{"formula": "bulk SiGe (F-43m) in which 1.56% of the silicon sites are occupied by gallium (impurity density 3.7×10²⁰ cm⁻³)", "case": "ordered alloy supercell, periodic charge-neutral doping, pristine r2SCAN lattice constants, SOC not included", "xc": "LAK on r²SCAN geometries", "remark": "the same calculation in HSE06 missed its lab check", "calculated doped-minus-undoped band gap difference using the host-like band edges [eV]": -0.050}
{"formula": "Si2H6 on the (110) surface of molybdenum precovered with 10.7 fluorine atoms per nm²", "case": "surface cell area 1.12 nm²", "xc": "rev-vdW-DF2", "remark": "this method missed its lab check on clean surfaces; the layer rearranges into a higher form than its reference, and a lower one may exist; an adsorbed state may be short-lived; it may split as it lands; the layer has a lower arrangement that the search missed", "adsorption energy, with more negative values meaning stronger binding [eV]": -0.61}
{"formula": "FeSi-type RuSi", "sg": "P213", "case": "O on Si's site", "xc": "r²SCAN with HSE06 band edges", "remark": "a further charge may be stable; this method missed its lab check", "stable dopant charge state q (the only one) [e]": 0.00}
{"formula": "Sc-substituted In2O3 (Ia-3, 3.12% of In atoms replaced, dopant density 9.5×10²⁰ cm⁻³)", "case": "periodic supercell, dopant charge state q = 0, site next to 6 O, undoped r2SCAN cell parameters, site point group 2, SOC not included", "xc": "TASK on r²SCAN geometries", "remark": "the same calculation in HSE06 missed its lab check; another form is close in energy, and other methods may prefer it", "calculated doped-minus-undoped band gap difference using the host-like band edges [eV]": 0.096}